Within r²SCAN on r²SCAN+rVV10 geometries, a C atom (in C11H19O2Ti; bonded to 3 H and O) of the adsorbed product of the step O-Ti(C5Me5)(OMe)2* + H2O → O-Ti(C5Me5)(OH)(OMe)* + MeOH (earlier: Ti(C5Me5)(OMe)3 binds at O-H and loses OMe as MeOH) on hydroxylated (001) surface of anatase TiO₂ with 4.7 terminal OH groups per nm² (adsorbed at an areal density of 0.78/nm²) (remark: the real surface's full reconstruction is left out; the product may have lower forms) is found to have a Bader charge of C (ground state) of 0.50 e, a Bader charge of C (with the core hole, counting its charge) of -0.55 e and an adsorbate's gain of Bader electrons with the core hole (which overstates the charge transfer) of 0.14. Within hybrid DFT (HSE06), a nearest-neighbor S_N–V_N pair in wurtzite aluminum nitride in No. 186 (charge +1, spin 1/2, about C1 symmetry, nucleus: S with 4 Al at 2.21 to 2.27 Å, part of the defect, 2.27 Å from the atom with the most spin) is found to have a quadrupole coupling eQVzz/h of ³³S of -3.61 MHz, a field-gradient asymmetry η of 0.20, a net spin on the atom (in its Voronoi cell) of 0.006 electrons, a net p spin on the atom (in its PAW sphere) of -0.001 electrons and a net d spin on the atom (in its PAW sphere) of 0.001 electrons. A vacancy of Mo next to interstitial H in 2H-MoS2 in P63/mmc (2H polytype, at the measured lattice, charge -3) was studied in DFT (r2SCAN), where its Bader charge of S (one atom 0.5 Å from the defect's centre) equals -0.23 e, its Bader charge of Mo (mean over 2 atoms 2.5 Å from the defect's centre) equals 1.26 e, its Bader charge of S (one atom 2.7 Å from the defect's centre) equals -0.60 e, its Bader charge of S (mean over 2 atoms 2.8 Å from the defect's centre) equals -0.61 e, its Bader charge of S (mean over 2 atoms 3.6 Å from the defect's centre) equals -0.67 e and its Bader charge of Mo (mean over 2 atoms 3.7 Å from the defect's centre) equals 1.28 e. Within HSE06 (partly with r²SCAN force constants) + T-matrix and Boltzmann transport, the Zr_Zn defect in indium gallium zinc oxide in No. 160 (ordered host, 1×10²⁰ defects per cm³ in charge state +2, excluding free-carrier scattering) (remark: the same calculation in r2SCAN missed its lab check on dopants that give free carriers; the defect's scattering is probably a little low; the real, disordered material conducts heat much less well) is found to have a mean phonon-defect scattering rate (0.5 THz) of 0.012 ns⁻¹ and a mean phonon-defect scattering rate (1.5 THz) of 1.5 ns⁻¹. Li on Zn's site next to a vacancy of Se in zinc-blende ZnSe in F-43m (charge +1, C3v symmetry, atom: the defect's Li, with 3 Se as neighbours) was studied in DFT (r2SCAN) (remark: the structure may be metastable in r2SCAN), where its on-site force constant (stiffest axis, with all other atoms held) equals 4.61 eV/Å², its on-site force constant (middle axis, with all other atoms held) equals 4.59 eV/Å² and its on-site force constant (softest axis, with all other atoms held) equals 0.95 eV/Å². Within optB88-vdW//rev-vdW-DF2, NH2NH adsorbed on Ru(0001) precovered with 2.9 CH2CHCH2 per nm² (1.02 nm² cell) (remark: the same calculation in rev-vdW-DF2 missed its lab check on clean surfaces) is found to have a formation energy (against NH3(g) and H2(g)) of 0.46 eV and a change in adsorption energy from the clean surface (positive if weaker) of 0.38 eV. One He atom in a-SiOₓ (x = 1.75, Si₄₀O₇₀ model) (at one cell's bottleneck, in a ring of 10 Si and 9 O atoms, centred 2.19 Å from the nearest atom of the undisturbed glass, closest contact He to O 2.36 Å) was studied in r²SCAN on r²SCAN+rVV10 geometries (remark: not checked against measurements; the glass is a bond-switching model), where its barrier to permeation (highest point of the easiest path through the glass, relative to the free gas) equals 0.30 eV and its barrier to diffusion (highest point of the easiest path through the glass, relative to the lowest site) equals 0.31 eV. The etch step (*O)3Si(OH) + HF(g) + H2O(g) → (*O)2SiF(OH) + *OH + H2O(g) (HF breaking the Si-O back bond, with H2O as the proton's relay) on amorphous SiO₂ surface with an OH density of 4.1 nm⁻² (initial first coordination shell of one Si: four O neighbors at 1.60, 1.63, 1.64, 1.64 Å, in-plane cell area 1.45 nm²) was studied in HSE06-D3(BJ)//r²SCAN+rVV10 (remark: not checked against measurements; a better way to the gas may need less; one patch of a glass that a learned potential made; one site of one small amorphous model; the surface is metastable, as it has a lower form), where its desorption energy of the gaseous product equals 0.70 eV. Within harmonic transition-state theory on r²SCAN+rVV10//rev-vdW-DF2, the reaction Ir(CH2CHCH2)* → Ir(CH2CHCH)* + H* on Ir(100) (remark: the same calculation in rev-vdW-DF2 missed its lab check on barriers) is found to have a log10 of the forward rate constant in s⁻¹ (200 °C) of 11.1, a log10 of the forward rate constant in s⁻¹ (300 °C) of 11.4, a log10 of the forward rate constant in s⁻¹ (400 °C) of 11.7 and a log10 of the backward rate constant in s⁻¹ (300 °C, per site at unit coverages) of 7.2. Within TASK on r²SCAN geometries, substitutionally Si-doped MgZnO₂ (Pmc21, 6.25% of Mg sites, 1.3×10²¹ cm⁻³) (ordered alloy supercell, periodic charge-neutral doping, pristine r2SCAN lattice constants, SOC not included) (remark: not checked against measurements) is found to have a shift of the valence band edge on doping (aligned at the host's cores) of -0.060 eV, a spectral weight kept by the valence band edge of 87 %, a share of the valence band edge on Si of 0.1 %, a shift of the conduction band edge on doping (aligned at the host's cores) of -0.315 eV, a spectral weight kept by the conduction band edge of 96 % and a share of the conduction band edge on Si of 1.3 %. Within hybrid DFT (HSE06), H interstitial near the Al₂O₃–Si(001) interface (0.1 Å into the Si from interface 1, the upper (001) face of Si against Al2O3, bonded to 1 O at charge +1, bonded to 1 Si at charge -1, Fermi level at the VBM of Si, against H2 molecules) (remark: one site in one model; not checked against measurements) is found to have a formation energy (charge +1) of 0.22 eV, a formation energy (charge 0) of 0.83 eV and a formation energy (charge -1) of 1.47 eV. Within PW6B95-D3(BJ)//ωB97X-D3(BJ), the reactant complex of the gas-phase ligand exchange Hf(N(CH3)2)3Cp + Al(CH3)3 → Hf(N(CH3)2)2(CH3)Cp + Al(N(CH3)2)(CH3)2 (calculated as a singlet) (remark: not checked against measurements) is found to have an enthalpy at 298 K relative to the separated reactants of -102.7 kJ/mol.